MgMn2O8, W_Mn center in a sheet, 1 out of 6 by HISS (remark: doubtful) => E_vac − E_CBM 7.66 eV
Ag2CdSiS2Se2 (C2, monoclinic), As_Se center, 1 out of 8 by PBEsol => substitution energy 1.37 eV
Rb2MgIBr3 (C2/m, monoclinic) by PBEsol => V/N 36.6 Å³/atom
tetragonal perovskite BaTiO3, Sr_Ba center, 1 out of 8 by rev-vdW-DF2 (remark: doubtful: it includes the strain energy of another functional's geometry) => substitution energy -0.18 eV
Sr2HgGe (110) (Fm-3m, cubic), slab thickness = 8.2 Å by HSEsol+SOC => calculated band gap 0.00 eV
Cu3AsS4 (Pmn21), Bi substituting for As, 1 in 4 by SCAN+rVV10 (remark: doubtful: it includes the strain energy of another functional's geometry) => substitution energy 0.71 eV
HfPt2S2Se4 (P3m1, trigonal), neutral V_S center (next to 3 Hf), 36-atom simulation cell, with respect to the elemental phases by MACE-MPA-0+D3(BJ) (machine-learned potential) => defect formation energy 4.00 eV
HfIrCoIn (110) (F-43m, cubic), slab thickness = 4.5 Å by LDA => WF 4.44 eV